Computed values

the monocation [Co(C6H12NO4)(H2O)2]⁺ in water solution (distorted octahedral, quartet, ligand bound by 2 alcohol OH, 1 amine N and 1 carboxyl O, protonated at coordinated alcohol O ×2; ligand, in any protonation state: bicinate) was studied in B3LYP-D4/C-PCM with no outer waters, where its d(Co–O_carboxyl) equals 2.023 Å, its bond length from Co to the ligand's alcohol OH equals 2.157 Å, its cobalt–amine nitrogen bond length equals 2.184 Å, its shortest Co–OH2 bond length equals 2.112 Å and its maximum Co–O(water) bond length equals 2.178 Å.